{"compound": "low-density amorphous InGaZnO4 (4.75 g/cm³)", "system": "Ga atom (bonded to 4 O; 3.76 Å from the defect) at an O vacancy holding one H (charge -1; as H on metal; the missing O was bonded to 2 In and 1 Ga; nearest metals Ga at 1.7 Å, In at 1.9 Å, Ga at 3.3 Å, Zn at 3.6 Å and In at 3.7 Å)", "method": "HSE06 on r2SCAN geometries", "remark": "such values missed their lab check; a learned potential made the glass; it may ionize in a larger cell; metals trap two of the electrons, and in HSE06 such forms are almost never as stable as charge +1", "⁷¹Ga quadrupole coupling constant (C_Q) [MHz]": -29.1}
{"compound": "amorphous Ga-Zn oxide (Ga:Zn = 1:5)", "system": "Ga atom (bonded to 4 O at 1.82 to 1.91 Å), defect-free, quenched sample 2", "method": "r2SCAN with semicore states", "remark": "such values missed their lab check; a learned potential made the glass", "⁷¹Ga quadrupole coupling constant (C_Q) [MHz]": 15.2}